Calculated properties

compound, space group, method, net magnetic moment μ [μ_B/atom]
Cs₂Zn₃GeSb₄, "C222, no. 21", DFT-r2SCAN, 0.00
Ni₅Be₄B, "P4/m, no. 83", DFT-r2SCAN, 0.10
scandium iodide (ScI₃), "P6₃/mmc, no. 194", HSE06+D3, 0.00
Na₂MnSnS₄, "P2/m, no. 10", DFT-PBE, 0.00
W3MoC4, P-6m2, DFT-r2SCAN, 0.00
RbAuSe2, C2/c, HSEsol, 0.00
Cs3FeCl5, Cmcm, r2SCAN+U, 0.00
BaAgP, P63/mmc, DFT-PBE, 0.00
TiCoB₄, "Cmmm, no. 65", DFT-PBE, 0.00
strontium hydride bromide (SrHBr), "P4/nmm, no. 129", r2SCAN+rVV10, 0.00
BaAl2Te4, Cccm, r2SCAN+rVV10, 0.00
sodium cyanide (NaCN), "R3m, no. 160", DFT-r2SCAN, 0.00